Calculations on TiMn₂ Laves phase with DFT-PBEsol yield a spin moment of titanium of 0.00 Bohr magnetons and a spin moment of manganese of 0.00 Bohr magnetons.
Calculations on B19 TiPd (Pmma) with optB88-vdW yield a spin moment of titanium of 0.00 Bohr magnetons.
Calculations on tetragonal Na₂Ti₂Sb₂O (#139) with DFT-r2SCAN yield a spin moment of titanium of 0.53 Bohr magnetons.